{"formula": "monoclinic InSr5S6", "sg": "C2/m", "xc": "r2SCAN+rVV10", "electrons per atom (filled shells, In 5s)": 1.4, "band centre from the valence band top (filled shells, In 5s) [eV]": -4.16, "electrons per atom (filled shells, In 5p)": 1.3, "electrons per atom (filled shells, S 3p)": 5.3, "band centre from the valence band top (filled shells, S 3p) [eV]": -2.81}